Computed values

Task: estimate the r2SCAN ΔSCF on r2SCAN+rVV10 geometries result for a surface Ga atom (bonded to 4 O, and to C of the adsorbate; 0.9 Å below the adsorbate-free surface's top heavy atom) beside intact adsorbed MgCp2 on bare a-InGaZnO₄ (θ = 0.86 nm⁻²) (remark: its lab check passed, but had no case like this; one small patch, and a learned potential made the glass; partly dissociated, with a bond stretched by over 18%; at best metastable, as a reacted form is lower).
Answer: core-level Ga 2p3/2 binding-energy shift (relative to the substrate's own line) -0.20 eV, initial-state part of the Ga 2p3/2 shift (relative to the substrate's own line) -0.20 eV and final-state (screening) part of the Ga 2p3/2 shift (relative to the substrate's own line) 0.00 eV